Relaxed structures from a DFT study of the etch step (*Ge)2GeCl2 + HF(g) → (*Ge)GeCl2F + *GeH (HF breaking the Ge-Ge back bond; once the site has reacted with 1 Cl2) on Ge(100)-(2×1), with one Cl on each dimer atom

They can include metastable forms, forms that only their symmetry keeps from distorting, and reference structures, such as a clean host or a free molecule. Many lattices were held, and may come from another functional. Learned potentials proposed many of the starting structures, and made any amorphous part.

A slab (10 Cl, 1 F, 56 Ge and 17 H atoms), relaxed in r2SCAN+rVV10 with the first 32 atoms held:
84
Lattice="11.3135 0 0 0 11.3135 0 0 0 27.5" pbc="T T F"
H 3.676 0.848 6.005
H 9.331 0.846 6
H 4.809 1.98 6.005
H 10.467 1.982 6
H 0.846 3.674 6
H 6.505 3.676 6.005
H 1.982 4.811 6
H 7.637 4.809 6.005
H 3.674 6.503 6
H 9.333 6.505 6.005
H 4.811 7.639 6
H 10.465 7.637 6.005
H 0.848 9.333 6.005
H 6.503 9.331 6
H 1.98 10.465 6.005
H 7.639 10.467 6
Ge 2.828 0 6.937
Ge 8.485 0 6.937
Ge 0 2.828 6.937
Ge 5.657 2.828 6.937
Ge 2.828 5.657 6.937
Ge 8.485 5.657 6.937
Ge 0 8.485 6.937
Ge 5.657 8.485 6.937
Ge 1.414 1.414 8.351
Ge 7.071 1.414 8.351
Ge 4.243 4.243 8.351
Ge 9.899 4.243 8.351
Ge 1.414 7.071 8.351
Ge 7.071 7.071 8.351
Ge 4.243 9.899 8.351
Ge 9.899 9.899 8.351
Ge 8.46 8.499 9.75
Ge 5.667 0.002 9.791
Ge 11.301 0.011 9.759
Ge 2.833 2.831 9.751
Ge 8.509 2.798 9.761
Ge 0.006 5.646 9.764
Ge 5.629 5.684 9.76
Ge 2.849 8.464 9.768
Ge 7.064 4.241 11.083
Ge 9.876 7.079 11.117
Ge 1.419 9.898 11.11
Ge 9.903 1.397 11.246
Ge 4.252 1.455 11.175
Ge 1.438 4.231 11.191
Ge 7.059 9.865 11.235
Ge 4.244 7.069 11.265
Ge 8.466 5.62 12.484
Ge 11.283 8.506 12.487
Ge 2.849 11.288 12.509
Ge 0.075 2.8 12.641
Ge 5.648 2.95 12.566
Ge 2.794 5.642 12.68
Ge 5.68 8.453 12.742
Ge 8.472 11.275 12.677
Ge 9.96 4.321 13.9
Ge 1.486 1.327 14.034
Ge 6.964 1.428 13.952
Ge 1.319 7.113 13.98
Ge 4.251 4.303 14.149
Ge 7.175 6.958 14.082
Ge 4.181 9.913 14.08
Ge 9.958 9.86 14.065
Ge 8.518 2.847 15.145
Ge 5.133 0.513 15.305
Ge 3.352 2.301 15.281
Ge 10.785 6.166 15.286
Ge 9.038 7.96 15.298
Ge 2.255 8.94 15.272
Ge 0.564 10.757 15.319
Ge 5.546 5.898 15.659
F 2.401 5.318 16.004
Cl 5.264 8.059 16.233
Cl 9.681 1.6 16.454
Cl 7.508 4.095 16.623
H 2.398 4.72 16.736
Cl 5.731 0.122 17.34
Cl 2.677 2.653 17.34
Cl 11.005 5.488 17.329
Cl 2.284 8.275 17.33
Cl 8.615 8.465 17.349
Cl 0.438 11.005 17.469
Cl 4.991 5.304 17.693

A slab (10 Cl, 1 F, 56 Ge and 17 H atoms), relaxed in r2SCAN+rVV10 with the first 32 atoms held:
84
Lattice="11.3135 0 0 0 11.3135 0 0 0 27.5" pbc="T T F"
H 3.676 0.848 6.005
H 9.331 0.846 6
H 4.809 1.98 6.005
H 10.467 1.982 6
H 0.846 3.674 6
H 6.505 3.676 6.005
H 1.982 4.811 6
H 7.637 4.809 6.005
H 3.674 6.503 6
H 9.333 6.505 6.005
H 4.811 7.639 6
H 10.465 7.637 6.005
H 0.848 9.333 6.005
H 6.503 9.331 6
H 1.98 10.465 6.005
H 7.639 10.467 6
Ge 2.828 0 6.937
Ge 8.485 0 6.937
Ge 0 2.828 6.937
Ge 5.657 2.828 6.937
Ge 2.828 5.657 6.937
Ge 8.485 5.657 6.937
Ge 0 8.485 6.937
Ge 5.657 8.485 6.937
Ge 1.414 1.414 8.351
Ge 7.071 1.414 8.351
Ge 4.243 4.243 8.351
Ge 9.899 4.243 8.351
Ge 1.414 7.071 8.351
Ge 7.071 7.071 8.351
Ge 4.243 9.899 8.351
Ge 9.899 9.899 8.351
Ge 8.518 2.794 9.746
Ge 11.303 0.01 9.759
Ge 2.815 2.84 9.753
Ge 11.311 5.647 9.789
Ge 5.634 5.7 9.752
Ge 2.844 8.477 9.767
Ge 8.465 8.49 9.766
Ge 5.672 11.3 9.778
Ge 7.038 4.2 11.042
Ge 4.248 1.431 11.126
Ge 1.413 9.906 11.129
Ge 9.904 1.39 11.239
Ge 1.447 4.258 11.219
Ge 4.23 7.084 11.248
Ge 9.854 7.076 11.175
Ge 7.083 9.878 11.251
Ge 2.845 0.01 12.513
Ge 5.592 2.938 12.497
Ge 8.407 5.551 12.503
Ge 11.305 8.498 12.535
Ge 0.052 2.802 12.632
Ge 2.924 5.582 12.69
Ge 5.624 8.524 12.743
Ge 8.491 11.287 12.707
Ge 6.968 1.484 13.897
Ge 9.924 4.283 13.933
Ge 1.468 7.121 13.944
Ge 1.556 1.451 14.035
Ge 7.11 6.998 14.032
Ge 4.655 4.565 14.136
Ge 10.039 9.946 14.132
Ge 4.221 10.039 14.127
Ge 3.458 2.608 15.11
Ge 9.186 7.867 15.143
Ge 8.423 2.89 15.222
Ge 10.958 6.101 15.181
Ge 5.109 0.739 15.282
Ge 2.337 8.982 15.274
Ge 0.684 10.849 15.343
F 2.929 5.722 16.117
Cl 9.58 1.596 16.5
Ge 6.369 6.949 16.516
Cl 7.303 4.058 16.686
H 2.805 4.972 16.685
Cl 5.776 9.031 16.671
Cl 2.809 2.976 17.206
Cl 11.259 5.441 17.221
Cl 2.568 8.439 17.349
Cl 5.669 0.742 17.381
Cl 8.558 7.59 17.362
Cl 0.486 11.068 17.491
Cl 5.398 6.096 18.234

A slab (10 Cl, 1 F, 56 Ge and 17 H atoms), relaxed in r2SCAN+rVV10 with the first 32 atoms held:
84
Lattice="11.3135 0 0 0 11.3135 0 0 0 27.5" pbc="T T F"
H 3.676 0.848 6.005
H 9.331 0.846 6
H 4.809 1.98 6.005
H 10.467 1.982 6
H 0.846 3.674 6
H 6.505 3.676 6.005
H 1.982 4.811 6
H 7.637 4.809 6.005
H 3.674 6.503 6
H 9.333 6.505 6.005
H 4.811 7.639 6
H 10.465 7.637 6.005
H 0.848 9.333 6.005
H 6.503 9.331 6
H 1.98 10.465 6.005
H 7.639 10.467 6
Ge 2.828 0 6.937
Ge 8.485 0 6.937
Ge 0 2.828 6.937
Ge 5.657 2.828 6.937
Ge 2.828 5.657 6.937
Ge 8.485 5.657 6.937
Ge 0 8.485 6.937
Ge 5.657 8.485 6.937
Ge 1.414 1.414 8.351
Ge 7.071 1.414 8.351
Ge 4.243 4.243 8.351
Ge 9.899 4.243 8.351
Ge 1.414 7.071 8.351
Ge 7.071 7.071 8.351
Ge 4.243 9.899 8.351
Ge 9.899 9.899 8.351
Ge 8.534 2.785 9.738
Ge 11.31 0.008 9.763
Ge 2.817 2.835 9.757
Ge 11.312 5.647 9.79
Ge 5.627 5.702 9.752
Ge 2.832 8.495 9.762
Ge 8.458 8.492 9.766
Ge 5.674 11.288 9.786
Ge 7.079 4.221 11.01
Ge 4.24 1.416 11.131
Ge 9.916 1.386 11.242
Ge 1.442 4.243 11.227
Ge 4.226 7.12 11.234
Ge 9.853 7.08 11.163
Ge 1.421 9.921 11.152
Ge 7.072 9.855 11.274
Ge 5.661 2.909 12.434
Ge 8.376 5.604 12.498
Ge 11.29 8.505 12.521
Ge 2.857 0.011 12.566
Ge 0.045 2.806 12.66
Ge 2.896 5.637 12.662
Ge 8.504 11.266 12.695
Ge 5.623 8.482 12.788
Ge 6.988 1.461 13.883
Ge 9.886 4.304 13.908
Ge 4.693 4.565 13.977
Ge 1.409 7.116 13.952
Ge 1.564 1.474 14.081
Ge 6.862 6.76 14.113
Ge 9.975 9.87 14.129
Ge 4.212 9.996 14.188
Ge 3.545 2.637 15.148
Ge 8.994 7.805 15.147
Ge 8.402 2.897 15.216
Ge 10.864 6.119 15.19
Ge 5.155 0.705 15.299
Ge 2.274 8.954 15.298
Ge 0.632 10.836 15.346
Cl 9.597 1.635 16.492
F 4.031 5.883 16.494
Cl 7.188 3.978 16.676
H 3.739 5.079 16.928
Ge 6.282 6.878 16.909
Cl 5.423 8.886 16.985
Cl 3.046 3.196 17.241
Cl 11.219 5.4 17.198
Cl 2.225 8.245 17.339
Cl 5.782 0.701 17.369
Cl 8.604 7.945 17.355
Cl 0.524 11.128 17.492
Cl 5.974 6.15 18.942

A slab (10 Cl, 1 F, 56 Ge and 17 H atoms), relaxed in r2SCAN+rVV10 with the first 32 atoms held:
84
Lattice="11.3135 0 0 0 11.3135 0 0 0 27.5" pbc="T T F"
H 3.676 0.848 6.005
H 9.331 0.846 6
H 4.809 1.98 6.005
H 10.467 1.982 6
H 0.846 3.674 6
H 6.505 3.676 6.005
H 1.982 4.811 6
H 7.637 4.809 6.005
H 3.674 6.503 6
H 9.333 6.505 6.005
H 4.811 7.639 6
H 10.465 7.637 6.005
H 0.848 9.333 6.005
H 6.503 9.331 6
H 1.98 10.465 6.005
H 7.639 10.467 6
Ge 2.828 0 6.937
Ge 8.485 0 6.937
Ge 0 2.828 6.937
Ge 5.657 2.828 6.937
Ge 2.828 5.657 6.937
Ge 8.485 5.657 6.937
Ge 0 8.485 6.937
Ge 5.657 8.485 6.937
Ge 1.414 1.414 8.351
Ge 7.071 1.414 8.351
Ge 4.243 4.243 8.351
Ge 9.899 4.243 8.351
Ge 1.414 7.071 8.351
Ge 7.071 7.071 8.351
Ge 4.243 9.899 8.351
Ge 9.899 9.899 8.351
Ge 2.817 2.839 9.742
Ge 11.305 0.01 9.763
Ge 8.513 2.807 9.762
Ge 5.633 5.697 9.759
Ge 11.298 5.652 9.783
Ge 2.859 8.468 9.771
Ge 8.459 8.496 9.764
Ge 5.679 11.287 9.758
Ge 4.226 1.383 11.089
Ge 7.054 4.244 11.081
Ge 1.421 9.892 11.117
Ge 9.905 1.402 11.244
Ge 1.442 4.254 11.196
Ge 9.832 7.067 11.172
Ge 7.085 9.899 11.245
Ge 4.284 7.109 11.276
Ge 5.64 2.822 12.419
Ge 11.287 8.503 12.491
Ge 2.852 11.288 12.518
Ge 0.061 2.814 12.63
Ge 8.404 5.599 12.578
Ge 2.839 5.667 12.646
Ge 8.492 11.297 12.714
Ge 5.702 8.535 12.771
Ge 4.267 4.152 13.911
Ge 9.949 4.292 13.942
Ge 1.479 1.355 14.018
Ge 6.965 1.477 13.95
Ge 1.383 7.137 13.951
Ge 10.018 9.894 14.089
Ge 4.221 9.994 14.132
Ge 7.22 7.112 14.16
H 5.35 4.843 14.754
F 4.107 6.948 15.119
Ge 3.309 2.37 15.242
Ge 8.461 2.898 15.236
Ge 10.896 6.13 15.237
Ge 5.116 0.653 15.32
Ge 9.201 7.97 15.342
Ge 2.305 8.968 15.26
Ge 0.621 10.793 15.328
Ge 5.628 6.837 16.039
Cl 9.55 1.511 16.473
Cl 7.531 4.193 16.696
Cl 5.815 8.84 16.823
Cl 2.742 2.927 17.241
Cl 0.046 5.45 17.225
Cl 2.461 8.338 17.318
Cl 5.715 0.631 17.397
Cl 9.046 8.369 17.455
Cl 0.537 11.118 17.467
Cl 4.989 5.7 17.718

A slab (10 Cl, 1 F, 56 Ge and 17 H atoms), relaxed in r2SCAN+rVV10 with the first 32 atoms held:
84
Lattice="11.3135 0 0 0 11.3135 0 0 0 27.5" pbc="T T F"
H 3.676 0.848 6.005
H 9.331 0.846 6
H 4.809 1.98 6.005
H 10.467 1.982 6
H 0.846 3.674 6
H 6.505 3.676 6.005
H 1.982 4.811 6
H 7.637 4.809 6.005
H 3.674 6.503 6
H 9.333 6.505 6.005
H 4.811 7.639 6
H 10.465 7.637 6.005
H 0.848 9.333 6.005
H 6.503 9.331 6
H 1.98 10.465 6.005
H 7.639 10.467 6
Ge 2.828 0 6.937
Ge 8.485 0 6.937
Ge 0 2.828 6.937
Ge 5.657 2.828 6.937
Ge 2.828 5.657 6.937
Ge 8.485 5.657 6.937
Ge 0 8.485 6.937
Ge 5.657 8.485 6.937
Ge 1.414 1.414 8.351
Ge 7.071 1.414 8.351
Ge 4.243 4.243 8.351
Ge 9.899 4.243 8.351
Ge 1.414 7.071 8.351
Ge 7.071 7.071 8.351
Ge 4.243 9.899 8.351
Ge 9.899 9.899 8.351
Ge 5.663 0.002 9.742
Ge 8.491 8.471 9.747
Ge 11.296 0.021 9.762
Ge 8.511 2.815 9.763
Ge 2.798 2.856 9.775
Ge 0.017 5.637 9.789
Ge 5.629 5.675 9.762
Ge 2.845 8.466 9.761
Ge 4.233 1.421 11.112
Ge 7.072 4.249 11.101
Ge 1.412 9.896 11.101
Ge 7.084 9.896 11.145
Ge 9.894 7.057 11.16
Ge 9.917 1.435 11.252
Ge 1.412 4.244 11.301
Ge 4.227 7.058 11.251
Ge 2.782 0.038 12.482
Ge 5.714 2.791 12.479
Ge 8.384 5.697 12.543
Ge 0.058 8.451 12.511
Ge 5.633 8.571 12.595
Ge 8.538 11.223 12.603
Ge 11.257 2.871 12.783
Ge 2.887 5.609 12.776
Ge 7.013 1.276 13.902
Ge 7.081 7.22 13.99
Ge 4.135 9.942 13.959
Ge 10.032 9.86 14.003
Ge 1.471 1.399 14.075
Ge 4.456 4.131 14.078
Ge 9.71 4.364 14.105
Ge 1.368 7.069 14.1
Ge 5.106 0.457 15.228
Ge 3.4 2.296 15.31
Ge 8.256 2.759 15.339
Ge 9.003 8.08 15.29
Ge 2.318 8.999 15.281
Ge 0.583 10.787 15.307
Ge 5.777 5.749 15.441
Ge 10.723 6.226 15.35
F 5.772 8.591 16.066
Cl 9.776 1.775 16.498
Cl 4.004 6.122 16.615
H 5.746 9.3 16.703
Cl 6.66 2.894 16.853
Cl 7.329 5.833 17.002
Cl 8.7 8.913 17.261
Cl 5.568 11.17 17.301
Cl 2.897 2.694 17.366
Cl 11.243 5.716 17.38
Cl 2.798 8.878 17.384
Cl 0.358 11.003 17.448

A slab (10 Cl, 1 F, 56 Ge and 17 H atoms), relaxed in r2SCAN+rVV10 with the first 32 atoms held:
84
Lattice="11.3135 0 0 0 11.3135 0 0 0 27.5" pbc="T T F"
H 3.676 0.848 6.005
H 9.331 0.846 6
H 4.809 1.98 6.005
H 10.467 1.982 6
H 0.846 3.674 6
H 6.505 3.676 6.005
H 1.982 4.811 6
H 7.637 4.809 6.005
H 3.674 6.503 6
H 9.333 6.505 6.005
H 4.811 7.639 6
H 10.465 7.637 6.005
H 0.848 9.333 6.005
H 6.503 9.331 6
H 1.98 10.465 6.005
H 7.639 10.467 6
Ge 2.828 0 6.937
Ge 8.485 0 6.937
Ge 0 2.828 6.937
Ge 5.657 2.828 6.937
Ge 2.828 5.657 6.937
Ge 8.485 5.657 6.937
Ge 0 8.485 6.937
Ge 5.657 8.485 6.937
Ge 1.414 1.414 8.351
Ge 7.071 1.414 8.351
Ge 4.243 4.243 8.351
Ge 9.899 4.243 8.351
Ge 1.414 7.071 8.351
Ge 7.071 7.071 8.351
Ge 4.243 9.899 8.351
Ge 9.899 9.899 8.351
Ge 5.661 0.005 9.743
Ge 8.489 8.474 9.747
Ge 11.295 0.023 9.766
Ge 8.51 2.815 9.761
Ge 2.801 2.854 9.778
Ge 0.022 5.634 9.785
Ge 5.628 5.676 9.765
Ge 2.845 8.468 9.759
Ge 4.232 1.42 11.121
Ge 7.07 4.242 11.101
Ge 9.899 7.057 11.149
Ge 1.418 9.9 11.103
Ge 7.082 9.9 11.146
Ge 9.913 1.44 11.254
Ge 1.416 4.244 11.3
Ge 4.223 7.065 11.253
Ge 2.785 0.034 12.498
Ge 5.716 2.787 12.49
Ge 8.394 5.695 12.526
Ge 0.063 8.448 12.502
Ge 5.62 8.586 12.598
Ge 8.526 11.235 12.605
Ge 11.26 2.875 12.783
Ge 2.886 5.614 12.777
Ge 7 1.267 13.929
Ge 7.081 7.217 13.956
Ge 10.045 9.876 13.977
Ge 4.145 9.959 13.993
Ge 1.473 1.407 14.08
Ge 4.453 4.134 14.077
Ge 9.711 4.371 14.103
Ge 1.37 7.077 14.102
Ge 9.006 8.089 15.232
Ge 5.108 0.456 15.297
Ge 3.402 2.3 15.314
Ge 8.261 2.765 15.335
Ge 2.323 8.998 15.294
Ge 0.587 10.786 15.304
Ge 5.811 5.743 15.428
Ge 10.724 6.234 15.354
F 5.805 8.606 16.095
Cl 9.776 1.806 16.521
Cl 4.071 6.146 16.635
H 6.475 8.883 16.701
Cl 6.656 2.944 16.836
Cl 7.4 5.857 16.97
Cl 8.555 9.012 17.178
Cl 2.852 2.741 17.35
Cl 11.209 5.749 17.398
Cl 2.759 8.847 17.398
Cl 0.298 10.956 17.442
Cl 5.513 11.251 17.36

A slab (10 Cl, 1 F, 56 Ge and 17 H atoms), relaxed in r2SCAN+rVV10 with the first 32 atoms held:
84
Lattice="11.3135 0 0 0 11.3135 0 0 0 27.5" pbc="T T F"
H 3.676 0.848 6.005
H 9.331 0.846 6
H 4.809 1.98 6.005
H 10.467 1.982 6
H 0.846 3.674 6
H 6.505 3.676 6.005
H 1.982 4.811 6
H 7.637 4.809 6.005
H 3.674 6.503 6
H 9.333 6.505 6.005
H 4.811 7.639 6
H 10.465 7.637 6.005
H 0.848 9.333 6.005
H 6.503 9.331 6
H 1.98 10.465 6.005
H 7.639 10.467 6
Ge 2.828 0 6.937
Ge 8.485 0 6.937
Ge 0 2.828 6.937
Ge 5.657 2.828 6.937
Ge 2.828 5.657 6.937
Ge 8.485 5.657 6.937
Ge 0 8.485 6.937
Ge 5.657 8.485 6.937
Ge 1.414 1.414 8.351
Ge 7.071 1.414 8.351
Ge 4.243 4.243 8.351
Ge 9.899 4.243 8.351
Ge 1.414 7.071 8.351
Ge 7.071 7.071 8.351
Ge 4.243 9.899 8.351
Ge 9.899 9.899 8.351
Ge 5.659 0.011 9.748
Ge 8.481 8.477 9.743
Ge 11.295 0.023 9.76
Ge 2.804 2.849 9.785
Ge 8.507 2.815 9.763
Ge 0.033 5.633 9.777
Ge 5.629 5.671 9.764
Ge 2.846 8.463 9.762
Ge 4.238 1.426 11.144
Ge 7.066 4.241 11.108
Ge 9.915 7.065 11.12
Ge 1.414 9.9 11.096
Ge 7.064 9.893 11.149
Ge 9.914 1.435 11.248
Ge 1.417 4.242 11.306
Ge 4.223 7.049 11.254
Ge 2.785 0.016 12.499
Ge 5.714 2.804 12.531
Ge 8.439 5.69 12.487
Ge 0.046 8.462 12.492
Ge 5.612 8.561 12.606
Ge 8.523 11.227 12.59
Ge 11.254 2.874 12.781
Ge 2.882 5.616 12.792
Ge 7.009 1.25 13.928
Ge 7.162 7.221 13.898
Ge 4.105 9.91 14.007
Ge 10.028 9.882 13.984
Ge 1.48 1.41 14.069
Ge 4.45 4.161 14.137
Ge 9.694 4.357 14.102
Ge 1.336 7.077 14.078
Ge 5.126 0.388 15.277
Ge 3.428 2.263 15.317
Ge 10.71 6.22 15.342
Ge 9.015 8.094 15.264
Ge 2.24 8.987 15.31
Ge 0.559 10.818 15.3
Ge 8.233 2.756 15.358
Ge 5.944 5.763 15.369
Cl 4.432 6.825 16.441
Cl 9.8 1.913 16.555
Cl 6.605 2.81 16.855
Cl 7.541 5.683 16.886
Cl 8.528 8.91 17.195
Cl 5.519 10.933 17.25
Cl 2.797 2.695 17.364
Cl 11.241 5.708 17.365
Cl 2.435 8.711 17.447
Cl 0.289 11.053 17.432
H 4.211 4.055 18.413
F 4.859 4.624 18.762

A slab (10 Cl, 1 F, 56 Ge and 17 H atoms), relaxed in r2SCAN+rVV10 with the first 32 atoms held:
84
Lattice="11.3135 0 0 0 11.3135 0 0 0 27.5" pbc="T T F"
H 3.676 0.848 6.005
H 9.331 0.846 6
H 4.809 1.98 6.005
H 10.467 1.982 6
H 0.846 3.674 6
H 6.505 3.676 6.005
H 1.982 4.811 6
H 7.637 4.809 6.005
H 3.674 6.503 6
H 9.333 6.505 6.005
H 4.811 7.639 6
H 10.465 7.637 6.005
H 0.848 9.333 6.005
H 6.503 9.331 6
H 1.98 10.465 6.005
H 7.639 10.467 6
Ge 2.828 0 6.937
Ge 8.485 0 6.937
Ge 0 2.828 6.937
Ge 5.657 2.828 6.937
Ge 2.828 5.657 6.937
Ge 8.485 5.657 6.937
Ge 0 8.485 6.937
Ge 5.657 8.485 6.937
Ge 1.414 1.414 8.351
Ge 7.071 1.414 8.351
Ge 4.243 4.243 8.351
Ge 9.899 4.243 8.351
Ge 1.414 7.071 8.351
Ge 7.071 7.071 8.351
Ge 4.243 9.899 8.351
Ge 9.899 9.899 8.351
Ge 5.661 0.004 9.743
Ge 8.488 8.472 9.747
Ge 11.296 0.021 9.76
Ge 8.513 2.816 9.764
Ge 2.8 2.853 9.779
Ge 0.022 5.635 9.787
Ge 5.63 5.673 9.759
Ge 2.844 8.466 9.763
Ge 4.234 1.419 11.121
Ge 7.074 4.252 11.1
Ge 1.408 9.897 11.101
Ge 7.081 9.899 11.145
Ge 4.221 7.047 11.248
Ge 9.901 7.06 11.152
Ge 9.923 1.437 11.251
Ge 1.412 4.243 11.305
Ge 2.772 0.033 12.489
Ge 5.725 2.79 12.48
Ge 8.4 5.701 12.533
Ge 0.054 8.455 12.512
Ge 5.619 8.567 12.583
Ge 8.54 11.228 12.597
Ge 11.258 2.873 12.792
Ge 2.886 5.608 12.786
Ge 7.014 1.267 13.899
Ge 7.105 7.241 13.959
Ge 4.126 9.934 13.958
Ge 10.027 9.867 14.002
Ge 1.483 1.409 14.09
Ge 4.455 4.115 14.079
Ge 9.695 4.359 14.114
Ge 1.356 7.069 14.103
Ge 5.145 0.402 15.24
Ge 3.439 2.261 15.331
Ge 9.004 8.089 15.293
Ge 2.299 9.003 15.289
Ge 0.57 10.8 15.31
Ge 8.238 2.749 15.358
Ge 5.856 5.725 15.375
Ge 10.71 6.223 15.352
Cl 9.795 1.835 16.519
Cl 4.137 6.379 16.501
Cl 6.631 2.818 16.873
Cl 7.407 5.741 16.928
Cl 5.676 10.906 17.161
Cl 8.614 8.87 17.254
Cl 2.93 2.742 17.367
Cl 11.235 5.735 17.383
Cl 2.686 8.88 17.437
Cl 0.304 11.002 17.447
H 4.823 8.326 18.293
F 5.62 8.188 18.75

A slab (10 Cl, 1 F, 56 Ge and 17 H atoms), relaxed in r2SCAN+rVV10 with the first 32 atoms held:
84
Lattice="11.3135 0 0 0 11.3135 0 0 0 27.5" pbc="T T F"
H 3.676 0.848 6.005
H 9.331 0.846 6
H 4.809 1.98 6.005
H 10.467 1.982 6
H 0.846 3.674 6
H 6.505 3.676 6.005
H 1.982 4.811 6
H 7.637 4.809 6.005
H 3.674 6.503 6
H 9.333 6.505 6.005
H 4.811 7.639 6
H 10.465 7.637 6.005
H 0.848 9.333 6.005
H 6.503 9.331 6
H 1.98 10.465 6.005
H 7.639 10.467 6
Ge 2.828 0 6.937
Ge 8.485 0 6.937
Ge 0 2.828 6.937
Ge 5.657 2.828 6.937
Ge 2.828 5.657 6.937
Ge 8.485 5.657 6.937
Ge 0 8.485 6.937
Ge 5.657 8.485 6.937
Ge 1.414 1.414 8.351
Ge 7.071 1.414 8.351
Ge 4.243 4.243 8.351
Ge 9.899 4.243 8.351
Ge 1.414 7.071 8.351
Ge 7.071 7.071 8.351
Ge 4.243 9.899 8.351
Ge 9.899 9.899 8.351
Ge 0.041 5.631 9.745
Ge 5.658 0.022 9.786
Ge 11.294 0.012 9.763
Ge 2.83 2.842 9.769
Ge 8.493 2.8 9.764
Ge 5.625 5.679 9.765
Ge 2.844 8.453 9.764
Ge 8.464 8.511 9.751
Ge 7.069 4.253 11.101
Ge 9.948 7.096 11.053
Ge 1.417 9.888 11.102
Ge 9.886 1.4 11.245
Ge 4.248 1.468 11.2
Ge 1.439 4.234 11.232
Ge 7.055 9.908 11.223
Ge 4.224 7.056 11.268
Ge 8.54 5.676 12.379
Ge 0.001 8.483 12.498
Ge 2.824 11.28 12.501
Ge 5.687 2.928 12.618
Ge 0.026 2.805 12.655
Ge 5.656 8.496 12.67
Ge 8.463 11.291 12.704
Ge 2.794 5.649 12.752
Ge 9.902 4.339 13.897
Ge 7.142 6.976 13.864
Ge 1.378 1.254 14.006
Ge 9.885 9.771 14.037
Ge 6.976 1.431 14.051
Ge 1.326 7.12 14.074
Ge 4.171 9.913 14.053
Ge 4.174 4.154 14.188
H 6.288 5.807 14.371
Ge 8.419 2.988 15.246
Ge 5.093 0.483 15.32
Ge 3.209 2.168 15.292
Ge 10.756 6.147 15.3
Ge 8.931 7.871 15.277
Ge 2.273 8.994 15.314
Ge 0.45 10.695 15.307
F 2.689 5.833 16.234
Ge 4.414 5.463 16.319
Cl 5.348 7.42 16.393
Cl 9.656 1.864 16.592
Cl 7.367 4.352 16.584
Cl 5.656 0.009 17.346
Cl 2.455 2.466 17.289
Cl 11.083 5.521 17.328
Cl 8.48 8.45 17.302
Cl 2.566 8.682 17.425
Cl 0.125 10.89 17.433
Cl 4.634 4.787 18.326

A slab (10 Cl, 1 F, 56 Ge and 17 H atoms), relaxed in r2SCAN+rVV10 with the first 32 atoms held:
84
Lattice="11.3135 0 0 0 11.3135 0 0 0 27.5" pbc="T T F"
H 3.676 0.848 6.005
H 9.331 0.846 6
H 4.809 1.98 6.005
H 10.467 1.982 6
H 0.846 3.674 6
H 6.505 3.676 6.005
H 1.982 4.811 6
H 7.637 4.809 6.005
H 3.674 6.503 6
H 9.333 6.505 6.005
H 4.811 7.639 6
H 10.465 7.637 6.005
H 0.848 9.333 6.005
H 6.503 9.331 6
H 1.98 10.465 6.005
H 7.639 10.467 6
Ge 2.828 0 6.937
Ge 8.485 0 6.937
Ge 0 2.828 6.937
Ge 5.657 2.828 6.937
Ge 2.828 5.657 6.937
Ge 8.485 5.657 6.937
Ge 0 8.485 6.937
Ge 5.657 8.485 6.937
Ge 1.414 1.414 8.351
Ge 7.071 1.414 8.351
Ge 4.243 4.243 8.351
Ge 9.899 4.243 8.351
Ge 1.414 7.071 8.351
Ge 7.071 7.071 8.351
Ge 4.243 9.899 8.351
Ge 9.899 9.899 8.351
Ge 5.657 0.024 9.777
Ge 11.297 0.009 9.763
Ge 2.831 2.846 9.763
Ge 8.492 2.807 9.765
Ge 0.032 5.633 9.756
Ge 5.618 5.681 9.764
Ge 2.843 8.45 9.763
Ge 8.473 8.505 9.751
Ge 7.054 4.254 11.102
Ge 9.928 7.08 11.084
Ge 1.413 9.877 11.104
Ge 9.9 1.413 11.237
Ge 4.246 1.469 11.186
Ge 1.45 4.24 11.231
Ge 7.069 9.918 11.2
Ge 4.211 7.047 11.273
Ge 8.496 5.666 12.42
Ge 0.017 8.457 12.513
Ge 2.817 11.291 12.483
Ge 5.678 2.917 12.611
Ge 5.661 8.506 12.624
Ge 0.051 2.81 12.652
Ge 8.48 11.299 12.677
Ge 2.789 5.635 12.787
Ge 9.914 4.333 13.892
Ge 7.106 7.019 13.882
Ge 1.392 1.254 14.023
Ge 6.992 1.424 14.021
Ge 9.906 9.791 14.007
Ge 4.194 9.922 13.989
Ge 1.318 7.099 14.139
Ge 4.175 4.124 14.201
H 6.198 5.955 14.496
Ge 8.475 2.935 15.223
Ge 8.893 7.947 15.249
Ge 5.134 0.454 15.291
Ge 3.242 2.109 15.326
Ge 10.663 6.183 15.315
Ge 2.327 9.015 15.276
Ge 0.467 10.677 15.301
Ge 4.549 5.186 16.408
Cl 9.711 1.779 16.547
Cl 7.522 4.365 16.543
Cl 2.471 5.555 16.842
Cl 5.567 6.969 17.007
Cl 8.46 8.58 17.26
Cl 5.774 11.294 17.29
Cl 2.527 2.15 17.357
Cl 10.74 5.633 17.4
Cl 2.875 8.885 17.352
Cl 0.107 10.737 17.429
F 4.907 4.013 17.631
